First-principles data

Q: What does r2SCAN give for MnAlSi$_2$ (manganese aluminum silicide) in Cmmm?
A: The mass density is 3.89 g/cm³, the energy above the lowest-energy combination of other phases is 139 meV/atom, the E$_{coh}$ is 4.14 eV/atom and the DOS at the Fermi level is 0.27 per eV per atom.

Task: estimate the r2SCAN result for LuIrB$_4$ (lutetium iridium boride) in Pbam.
Answer: net magnetization 0.0 μ_B/atom

Q: What does r²SCAN+U give for Cu$_3$CdO$_4$ (copper cadmium oxide) in Pm-3n?
A: The net magnetic moment per magnetic atom with unconstrained spin directions is 0.00 μB.

Q: What does r²SCAN+U give for MgV$_2$O$_3$ (magnesium vanadium oxide) in I4/mmm?
A: The formation energy per atom is -2.4 eV/atom.

Q: What does r2SCAN give for ScOs$_2$Sb (scandium osmium antimonide) in Fm-3m?
A: The mass density is 14.01 g/cm³, the energy above the lowest-energy combination of other phases is 351 meV/atom, the E$_{coh}$ is 5.91 eV/atom and the DOS at the Fermi level is 0.01 per eV per atom.

Task: estimate the r²SCAN+U result for TiSi2O5 in Immm.
Answer: maximum local moment m$_{max}$ 0.88 μB, net magnetization 0.00 T and energy of the lowest non-ferromagnetic order relative to the ferromagnetic state -157 meV per magnetic atom

Task: estimate the r²SCAN+rVV10 result for K$_3$BSe$_3$ in P2$_1$/m.
Answer: formation energy per atom -1.1 eV/atom

Q: What does a test of r²SCAN's magnetic order (no splitting calculated) give for Nd$_6$TcO$_{12}$ (neodymium technetium oxide) in R-3 (remark: not an altermagnet)?
A: The mean altermagnetic spin-splitting energy calculated with the HSE06 hybrid functional is 0.000 eV.